1. a-Al3O3N, reaction Al-O + H2 → Al-H + H-O of one molecule with one Al-O bond, at one 1.78 Å bond picked for a low product, with the attacked Al bonded to 4 O and 1 N, and the leaving O to 3 Al at angles of 131° and 134° to the bond, at the transition state: r2SCAN+rVV10 (remark: a learned potential made the glass; other bonds change too; the attacked bond doesn't fully break) d(Al–O) between the attacked and leaving atoms 1.91 Å, separation between the Al under attack and the incoming molecule's attacking H 2.07 Å, internuclear distance r between the attacking and transferred H atoms of the molecule 1.40 Å, d(O_leaving–H_transferred) 1.00 Å
2. m-zirconium(IV) oxide, carbon dopant on an oxygen site, O site type: 3 × Zr at mean 2.09 Å, spin polarization 1 μB at q = +3 and 2 μB at q = +2: DFT (r2SCAN) (remark: it has rearranged away from the named sites; one charge is never the lowest (negative U); the spin is unsure; such energies were too low in their lab check) optical ionization energy (vertical) for electron detrapping from charge +2 3.78 eV
3. aluminium antimonide (space group F-43m, No. 216), Zn_Al at the Sb core of the 30° Shockley partial dislocation, Burgers vector 1/6⟨112⟩, line along ⟨110⟩, glide plane (111), core structure: glide set, with its core atoms paired along the line, one defect per 17.5 Å of line: dielectric-dependent r2SCAN hybrid on r2SCAN geometries (remark: the same calculation in r2SCAN missed its lab check in Si; includes the potential of a charged line, which depends on the cell) defect–dislocation interaction energy at defect charge q = -1, with attraction counted as positive 0.32 eV
4. amorphous InGaZnO_x (In/Ga/Zn molar ratio 10/1/1), O atom (bonded to 4 In at 2.15 to 2.29 Å), quenched, defect-free, sample ID 5: LAK on r2SCAN geometries (remark: such values missed their lab check; a learned potential made the glass) ¹⁷O quadrupolar coupling constant C_Q -2.48 MHz